Computed values

| formula | space group | functional | result | expt. |
|---|---|---|---|---|
| SiC | Imm2 | HISS | calculated E_g 1.71 eV | SiC (6H, P63mc): band gap = 3.0 eV (300 K) |
| YSn | Cmcm | r2SCAN | lowest optical phonon frequency at Γ (imaginary shown as negative) 72.26 cm^-1 | - |
| AuS2I | C2221 | r²SCAN+D4 | lowest optical phonon frequency at Γ (imaginary shown as negative) 26.45 cm^-1 | - |
| SnSi3CGe3 | Amm2 | PET-OMAD-S (machine-learned potential) | average volume per atom 18.5 Å³/atom | - |
| MgCdTeS | Pm | RS-DDH | calculated E_g 2.24 eV | - |
| Ru2Ir | P-6m2 | optB88-vdW | calculated E_g 0.00 eV | - |
| A15 V3Ga | Pm-3n | OFR2 | average volume per atom 13.3 Å³/atom | - |
| Cu3TaS2Te2 | Cmm2 | PBEsol | heat of formation -0.42 eV per atom | - |